DFT results

| crystal | symmetry | method | result |
|---|---|---|---|
| ordered Ta₀.₇₅Nb₀.₂₅C | Cmmm | DFT (PBEsol) | D_calc 12.95 g/cm^3; ⟨dNN⟩ 2.215 Å |
| Li2InAlTe4 | I-4 | DFT (PBEsol) | D_calc 4.465 g/cm^3; ⟨dNN⟩ 2.673 Å; a-axis lattice constant 6.380 Å; c lattice constant 12.17 Å; mean Te-site bond distance (CN = 4) 2.722 Å |